Task: estimate the PBEsol + Boltzmann transport result for AlB2 (space group P6/mmm) (remark: the same calculation in r2SCAN missed its lab check).
Answer: electrical resistivity due to phonon scattering at 673 K, current along a 12.4 μΩ-cm, electron-phonon resistivity at 673 K along [001] 10.4 μΩ-cm and average electrical resistivity over crystal directions at 673 K, phonon scattering only 11.6 μΩ-cm

Q: What does RPBE + Boltzmann transport give for Re2C (space group P63/mmc) (remark: the same calculation in r2SCAN missed its lab check)?
A: The electrical resistivity due to phonon scattering at 673 K, current along a is 30.7 μΩ-cm, the electron-phonon resistivity at 673 K along [001] is 12.7 μΩ-cm and the average electrical resistivity over crystal directions at 673 K, phonon scattering only is 20.8 μΩ-cm.

Task: estimate the r2SCAN + Boltzmann transport result for orthorhombic SnNi3 (space group Pmmn, No. 59) (axes labelled so that a is shorter than b) (remark: this method missed its lab check).
Answer: electrical resistivity due to phonon scattering at 673 K, current along a 16.7 μΩ-cm, electrical resistivity due to phonon scattering at 673 K, current along b 22.7 μΩ-cm, electron-phonon resistivity at 673 K along [001] 18.3 μΩ-cm and average electrical resistivity over crystal directions at 673 K, phonon scattering only 18.9 μΩ-cm

Q: What does RPBE + Boltzmann transport give for tetragonal Ni2YGe2 (space group I4/mmm, No. 139) (remark: the same calculation in r2SCAN missed its lab check)?
A: The electrical resistivity due to phonon scattering at 673 K, current along a is 72.3 μΩ-cm, the electron-phonon resistivity at 673 K along [001] is 37.5 μΩ-cm and the average electrical resistivity over crystal directions at 673 K, phonon scattering only is 55.2 μΩ-cm.

Q: What does r2SCAN with spin–orbit coupling + Boltzmann transport give for tetragonal Ni2HfSi2 (space group I4/mmm, No. 139) (remark: the same calculation in r2SCAN missed its lab check)?
A: The electrical resistivity due to phonon scattering at 673 K, current along a is 37.7 μΩ-cm, the electron-phonon resistivity at 673 K along [001] is 20.5 μΩ-cm and the average electrical resistivity over crystal directions at 673 K, phonon scattering only is 29.4 μΩ-cm.

Task: estimate the RPBE + Boltzmann transport result for tetragonal Ni2CaGe2 (space group I4/mmm, No. 139) (remark: the same calculation in r2SCAN missed its lab check).
Answer: electrical resistivity due to phonon scattering at 673 K, current along a 49.7 μΩ-cm, electron-phonon resistivity at 673 K along [001] 42.9 μΩ-cm and average electrical resistivity over crystal directions at 673 K, phonon scattering only 47.2 μΩ-cm

Q: What does RPBE + Boltzmann transport give for trigonal Ga3Ni2 (space group P-3m1, No. 164) (remark: the same calculation in r2SCAN missed its lab check)?
A: The electrical resistivity due to phonon scattering at 673 K, current along a is 18.5 μΩ-cm, the electron-phonon resistivity at 673 K along [001] is 27.8 μΩ-cm and the average electrical resistivity over crystal directions at 673 K, phonon scattering only is 20.8 μΩ-cm.

Q: What does r2SCAN + Boltzmann transport give for tetragonal Ta3B2 (space group P4/mbm, No. 127) (remark: this method missed its lab check)?
A: The electrical resistivity due to phonon scattering at 673 K, current along a is 28.1 μΩ-cm, the electron-phonon resistivity at 673 K along [001] is 16.7 μΩ-cm and the average electrical resistivity over crystal directions at 673 K, phonon scattering only is 22.9 μΩ-cm.

Task: estimate the r2SCAN + Boltzmann transport result for FeB-type titanium monosilicide (remark: this method missed its lab check).
Answer: electrical resistivity due to phonon scattering at 673 K, current along a 55.0 μΩ-cm, electrical resistivity due to phonon scattering at 673 K, current along b 53.1 μΩ-cm, electron-phonon resistivity at 673 K along [001] 53.0 μΩ-cm and average electrical resistivity over crystal directions at 673 K, phonon scattering only 53.7 μΩ-cm

Task: estimate the r2SCAN + Boltzmann transport result for gamma′-AlCu3 (axes labelled so that a is shorter than b) (remark: this method missed its lab check).
Answer: electrical resistivity due to phonon scattering at 673 K, current along a 8.32 μΩ-cm, electrical resistivity due to phonon scattering at 673 K, current along b 12.4 μΩ-cm, electron-phonon resistivity at 673 K along [001] 12.4 μΩ-cm and average electrical resistivity over crystal directions at 673 K, phonon scattering only 10.7 μΩ-cm

Task: estimate the r2SCAN with spin–orbit coupling + Boltzmann transport result for cuprostibite (dicopper antimonide) (remark: the same calculation in r2SCAN missed its lab check).
Answer: electrical resistivity due to phonon scattering at 673 K, current along a 21.3 μΩ-cm, electron-phonon resistivity at 673 K along [001] 28.1 μΩ-cm and average electrical resistivity over crystal directions at 673 K, phonon scattering only 23.2 μΩ-cm

Task: estimate the PBEsol + Boltzmann transport result for D022 Ni3Ta (space group I4/mmm, No. 139) (remark: the same calculation in r2SCAN missed its lab check).
Answer: electrical resistivity due to phonon scattering at 673 K, current along a 20.2 μΩ-cm, electron-phonon resistivity at 673 K along [001] 29.7 μΩ-cm and average electrical resistivity over crystal directions at 673 K, phonon scattering only 22.6 μΩ-cm

Q: What does PBEsol + Boltzmann transport give for trigonal Ta2N (ditantalum nitride) (space group P-3m1, No. 164) (remark: the same calculation in r2SCAN missed its lab check)?
A: The electrical resistivity due to phonon scattering at 673 K, current along a is 43.6 μΩ-cm, the electron-phonon resistivity at 673 K along [001] is 27.5 μΩ-cm and the average electrical resistivity over crystal directions at 673 K, phonon scattering only is 36.4 μΩ-cm.

Task: estimate the PBEsol + Boltzmann transport result for η2-AlCu (space group C2/m, No. 12) (remark: the same calculation in r2SCAN missed its lab check).
Answer: ρ_xx at 673 K (phonon-limited, along a) 14.0 μΩ-cm, yy component of the phonon-limited resistivity tensor at T = 673 K, b direction 9.66 μΩ-cm, phonon-limited ρ_zz at T = 673 K 11.7 μΩ-cm, phonon-limited resistivity at 673 K, xz component 1.63 μΩ-cm and average electrical resistivity over crystal directions at 673 K, phonon scattering only 11.4 μΩ-cm

Q: What does RPBE + Boltzmann transport give for hcp Pb (space group P63/mmc) (remark: the phonons aren't converged; the lattice has imaginary phonons at 295 K in one or more functionals; the mean free path is too short for Boltzmann transport to be reliable)?
A: The electrical resistivity due to phonon scattering at 673 K, current along a is 57.2 μΩ-cm, the electron-phonon resistivity at 673 K along [001] is 50.3 μΩ-cm and the average electrical resistivity over crystal directions at 673 K, phonon scattering only is 54.7 μΩ-cm.

Task: estimate the r2SCAN with spin–orbit coupling + Boltzmann transport result for D019 Rh3Mo (space group P63/mmc, No. 194) (remark: the same calculation in r2SCAN missed its lab check).
Answer: electrical resistivity due to phonon scattering at 673 K, current along a 47.5 μΩ-cm, electron-phonon resistivity at 673 K along [001] 46.4 μΩ-cm and average electrical resistivity over crystal directions at 673 K, phonon scattering only 47.1 μΩ-cm

Task: estimate the r2SCAN + Boltzmann transport result for LuGe2 (space group Cmcm) (remark: this method missed its lab check).
Answer: electrical resistivity due to phonon scattering at 673 K, current along a 50.8 μΩ-cm, electrical resistivity due to phonon scattering at 673 K, current along b 107 μΩ-cm, electron-phonon resistivity at 673 K along [001] 38.3 μΩ-cm and average electrical resistivity over crystal directions at 673 K, phonon scattering only 54.4 μΩ-cm

Q: What does PBEsol + Boltzmann transport give for tetragonal Pd2CaP2 (space group I4/mmm, No. 139) (remark: the same calculation in r2SCAN missed its lab check)?
A: The electrical resistivity due to phonon scattering at 673 K, current along a is 63.5 μΩ-cm, the electron-phonon resistivity at 673 K along [001] is 25.6 μΩ-cm and the average electrical resistivity over crystal directions at 673 K, phonon scattering only is 42.5 μΩ-cm.

Q: What does RPBE + Boltzmann transport give for hexagonal Ga2InAu2 (space group P63/mmc, No. 194) (remark: the same calculation in r2SCAN missed its lab check)?
A: The electrical resistivity due to phonon scattering at 673 K, current along a is 34.5 μΩ-cm, the electron-phonon resistivity at 673 K along [001] is 63.5 μΩ-cm and the average electrical resistivity over crystal directions at 673 K, phonon scattering only is 40.7 μΩ-cm.

Task: estimate the r2SCAN with spin–orbit coupling + Boltzmann transport result for tetragonal Ni2ZrSi2 (space group I4/mmm, No. 139) (remark: the same calculation in r2SCAN missed its lab check).
Answer: electrical resistivity due to phonon scattering at 673 K, current along a 39.0 μΩ-cm, electron-phonon resistivity at 673 K along [001] 21.2 μΩ-cm and average electrical resistivity over crystal directions at 673 K, phonon scattering only 30.5 μΩ-cm

Task: estimate the PBEsol + Boltzmann transport result for AlTi2C MAX phase (remark: the same calculation in r2SCAN missed its lab check).
Answer: electrical resistivity due to phonon scattering at 673 K, current along a 23.0 μΩ-cm, electron-phonon resistivity at 673 K along [001] 89.0 μΩ-cm and average electrical resistivity over crystal directions at 673 K, phonon scattering only 30.6 μΩ-cm

Task: estimate the r2SCAN + Boltzmann transport result for tetragonal Cu2ScSi2 (space group I4/mmm, No. 139) (remark: this method missed its lab check).
Answer: electrical resistivity due to phonon scattering at 673 K, current along a 23.5 μΩ-cm, electron-phonon resistivity at 673 K along [001] 26.0 μΩ-cm and average electrical resistivity over crystal directions at 673 K, phonon scattering only 24.2 μΩ-cm

Task: estimate the r2SCAN + Boltzmann transport result for hexagonal RhB (rhodium monoboride) (space group P63/mmc, No. 194) (remark: this method missed its lab check).
Answer: electrical resistivity due to phonon scattering at 673 K, current along a 22.6 μΩ-cm, electron-phonon resistivity at 673 K along [001] 14.4 μΩ-cm and average electrical resistivity over crystal directions at 673 K, phonon scattering only 19.0 μΩ-cm

Task: estimate the PBEsol + Boltzmann transport result for hexagonal PtLi (space group P-6m2, No. 187) (remark: the same calculation in r2SCAN missed its lab check).
Answer: electrical resistivity due to phonon scattering at 673 K, current along a 8.08 μΩ-cm, electron-phonon resistivity at 673 K along [001] 26.8 μΩ-cm and average electrical resistivity over crystal directions at 673 K, phonon scattering only 10.5 μΩ-cm